Ni1 Zn4 Zr5 (P4/mmm) was studied in MACE-MPA-0 (machine-learned potential), where its bulk modulus B<sub>0</sub> equals 109 GPa. Within PBEsol, N1 Nb1 Ti1 (P4/nmm) (using the NbCrN cell parameters) is found to have a bulk modulus B<sub>0</sub> of 291 GPa. Within PBEsol, Al1 In5 P4 Sb2 (P3m1) is found to have a bulk modulus B<sub>0</sub> of 58 GPa. C1 Ga1 W2 (P6<sub>3</sub>/mmc) (using the Cr<sub>2</sub>GaC cell parameters) was studied in PBEsol, where its bulk modulus B<sub>0</sub> equals 384 GPa.